DFT results

ωB97M-V//r2SCAN+rVV10 predicts that the reaction AlI2* + F* + SiI4(g) → AlI3* + SiFI3(g) at the added Al atom (originally bonded to 5 F) on α-AlF3(01-12) with one added AlF3 unit (1.92 nm² cell) (remark: not checked against measurements; a state may be metastable) has a reaction energy of ligand uptake of -0.01 eV. HSE06-D3(BJ)//r2SCAN+rVV10 predicts that the reaction Hf* + CH3COOH(g) → Hf(CH3COO)* + H* (on O) at a top Hf atom (originally bonded to 6 O) on bare m-HfO2(-111) surface (surface area of 1.31 nm² per cell) (remark: not checked against measurements) has a reaction energy of ligand uptake of -2.90 eV. HSE06-D3(BJ)//r2SCAN+rVV10 predicts that the reaction Hf* + F* + Hhfac(g) → Hf(hfac)* + HF(g) at a top Hf atom (originally bonded to 6 F) on (100) HfF4 surface (surface area of 1.52 nm² per cell) (remark: not checked against measurements) has a reaction energy of ligand uptake of -0.67 eV. r2SCAN+rVV10 predicts that the reaction Al(CH3)* + F* + Al(CH3)3(g) → Al(CH3)2* + AlF(CH3)2(g) at a top Al atom (originally bonded to 3 F and 3 O) on fluorinated α-Al2O3(0001) with 10.2 F/nm² (reconstructed surface, 1.37 nm² cell) (remark: not checked against measurements; a state may be metastable; the starting site has a lower form; the surface has many rebuilt forms, and lower ones may exist) has a reaction energy of ligand uptake of 1.03 eV. HSE06-D3(BJ)//r2SCAN+rVV10 predicts that the reaction Ga* + F* + Sn(acac)2(g) → Ga(acac)* + SnF(acac)(g) at a top Ga atom (originally bonded to 6 F) on GaF3(01-12) at its sixfold site (2.01 nm² cell) (remark: not checked against measurements) has a reaction energy of ligand uptake of -1.39 eV. rev-vdW-DF2//r2SCAN+rVV10 predicts that the reaction Hf(CH3)2* + F* + CH4(g) → Hf(CH3)3* + HF(g) at a top Hf atom (originally bonded to 6 F) on (100) HfF4 surface (surface area of 1.52 nm² per cell) (remark: not checked against measurements) has a reaction energy of ligand uptake of 3.07 eV. RPBE//r2SCAN+rVV10 gives the reaction Zn* + F* + HBr(g) → ZnBr* + HF(g) at a top Zn atom (originally bonded to 4 F and 1 O) on fluorinated wurtzite ZnO(10-10) with 11.9 F/nm² (surface area of 1.34 nm² per cell) (remark: not checked against measurements; the surface is metastable, as it has a lower form) a reaction energy of ligand uptake of -0.49 eV.